With DFT (r2SCAN), we obtain for monoclinic K2Si2O5 (C2/c) (non-spin-polarized) a density of 2.68 g/cc and an atomization energy per atom of 5.45 eV atom⁻¹. Experimentally, K2Si2O5 (orthorhombic) has a density of 2.46 g/cm³.
Calculations on monoclinic ThC4 (C2/m) (compare: mixture) with DFT (LDA) yield a DFT-LDA atomic volume of 11.66 Å³ per atom and an E_form calculated within the LDA of -0.125 eV atom⁻¹.
Calculations on tetragonal Be(N3)2 (P-4m2) with r2SCAN+rVV10 yield a density of 1.90 g/cc and an atomization energy per atom of 4.48 eV atom⁻¹.
With r2SCAN+rVV10, we obtain for ZnSi3P4 (P2/m) a total magnetic moment per atom of 0.00 μB per atom.
Calculations on rhombohedral Y2CS (R-3m) with HSE06, on the structure from r2SCAN, of the electrons alone, at long wavelengths yield an optical birefringence from the HSE06 hybrid functional of 0.314 and a HSE06 refractive index of 3.371.
With r2SCAN+D4, we obtain for GaTeBr (Pnnm) an average volume per atom of 31.3 Å³ per atom.
With DFT (r2SCAN), we obtain for Ti6AuSb (Pm-3) a formation energy per atom of -0.41 eV atom⁻¹.
Calculations on orthorhombic CaIn7Sn (Fmm2) (wavelength: 633, thickness: 10) with DFT (PBEsol) yield a C* of 1, a flat-surface solar absorptance of 15 %, a T_vis (daylight, 10 nm thick film) of 16 %, a spectral width of the hyperbolic region of 0.00 eV, a variation of reflectance R with polarisation at 633 nm of 2 points and an average C_abs/V of a small sphere in water (λ = 400–700 nm) of 6.6 μm² per μm³.
With r2SCAN+rVV10, we obtain for orthorhombic NbPS (Immm) a signed spin polarisation of the current (majority +, minority −) of 0.0 %, a Fermi velocity (RMS average) of 3.09 10⁵ m/s, a minimum directional plasma frequency of 1.72 eV, a resistivity–MFP product of 23.2 10⁻¹⁶ Ω m², a ρλ figure of merit along the optimum axis of 18.4 10⁻¹⁶ Ω m² and a ρ_0λ along the worst transport axis of 47.4 10⁻¹⁶ Ω m².
With DFT (r2SCAN), we obtain for trigonal Ba3CdIn2 (P-3m1) a total magnetic moment per atom of 0.00 μB per atom.
Calculations on orthorhombic SrWO2N (Pmma) with DFT (r2SCAN) yield a total magnetic moment per atom of 0.00 μB per atom.
With HSE06+D3, we obtain for SnICl (P21/c) a total magnetic moment per atom of 0.00 μB per atom.
Calculations on orthorhombic ordered K2Mg0.5Zn0.5O2 (I222) with DFT (r2SCAN) yield a total magnetic moment per atom of 0.00 μB per atom.
Calculations on rhombohedral YbTiN2 (R-3m) with DFT (PBEsol) yield a thermal pressure coefficient at room temperature (PBEsol) of 6.55 MPa/K.
Calculations on orthorhombic ScNiSi2 (Cmcm) with DFT (r2SCAN) yield an average volume per atom of 14.7 Å³ per atom.
With DFT (r2SCAN), we obtain for orthorhombic Si3N4 (Pnma) a density of 3.25 g/cc and an atomization energy per atom of 5.98 eV atom⁻¹. In experiments on Si3N4 (phase not stated), the density is 3.187 g/cm³. In experiments on Si3N4 (α, P31c), the cohesive energy is 3993.2 kJ/mol, or 5.9124 eV per atom.
Calculations on tetragonal SrCu2As2 (I4/mmm) with DFT (r2SCAN) yield an average volume per atom of 19.0 Å³ per atom.
Calculations on Hg7Br4 (C2/m) with r2SCAN+D4 yield an average volume per atom of 34.0 Å³ per atom.
With r2SCAN+rVV10, we obtain for monoclinic PdPtSBr2 (Cm) a formation energy per atom of -0.42 eV atom⁻¹.
With r2SCAN+rVV10, we obtain for cubic Rb2SnCl6 (Fm-3m) a total magnetic moment per atom of 0.00 μB per atom.
Calculations on orthorhombic La3Ru (Pnma) with DFT (r2SCAN) yield an electron group velocity at the Fermi surface of 1.91 10⁵ m/s.
With DFT (r2SCAN), we obtain for rhombohedral BeAl3ZrO3(BO3)3 (R32) an ε_∞ (r2SCAN) of 3.46.
With DFT (r2SCAN), we obtain for rhombohedral Ba2NCl (R-3m) a density of 4.84 g/cc, an energy above the lowest-energy combination of other phases of -50 meV/atom and an atomization energy per atom of 4.12 eV atom⁻¹.
With DFT (LDA), we obtain for hexagonal Cs2PdSn6 (P-62m) a density of 5.88 g/cc and an electronic density of states at the Fermi level N(E_F) of 0.69 per eV per atom.
With rev-vdW-DF2, we obtain for tetragonal ThPoTe3 (P4/nmm) a formation energy per atom of -0.73 eV atom⁻¹.
With DFT (PBEsol), we obtain for tetragonal NiPdZn2 (I4/mmm) an average volume per atom of 12.7 Å³ per atom.
With hybrid DFT (HSE06), we obtain for rhombohedral Na3VOS3 (R3m) a theoretical minimum direct band gap of 2.00 eV.
Calculations on cubic La3Au3Sb4 (I-43d) with r2SCAN+rVV10 yield an average volume per atom of 26.2 Å³ per atom.
Calculations on hexagonal Rh3InPb2 (P-6m2) with DFT (PBEsol) yield an average volume per atom of 20.1 Å³ per atom.
Calculations on hexagonal Zn4In2O7 (P63/mmc) with DFT (r2SCAN) yield a density of 6.11 g/cc, an energy above the lowest-energy combination of other phases of 79 meV/atom and an atomization energy per atom of 3.99 eV atom⁻¹.
With DFT (r2SCAN), we obtain for orthorhombic La2Ni3 (Cmce) a theoretical VBM–CBM gap of 0.00 eV.
With r2SCAN, averaged at 300 K, we obtain for monoclinic PbS (C2/m) an average hole effective mass of 0.41 m_e. Experiment gives PbS (Fm-3m) a hole mass of 0.1 m_e (approximate).